rev-vdW-DF2 predicts that the band of the O-H stretch of hydrogen-bonded OH bonded to Si (the higher in wavenumber of 2 such; one mode per cell) at the reacting site before the step O-H* + O-Hf(OH)3* → (O)2Hf(OH)2* + H2O (earlier: HfCl4 binds at O-H and loses Cl as HCl, then H2O replaces the grafted group's Cl with OH, releasing HCl (three times)) on a-SiO2 terminated by OH at an areal density of 4.1 nm⁻² (cell covering 1.5 square nanometres) (remark: one small patch, and a learned potential made the glass) has a d_avg of the bonds involved in the stretching mode of 0.988 angstrom.